DFT results

CuPdCo8Ni (space group Cm, No. 8)
functional: HSE03
remark: doubtful: it includes the strain energy of another functional's geometry
formation energy referenced to the C2/m phases of Pd2Co8Ni and Cu2Co8Ni: -7.147 meV per atom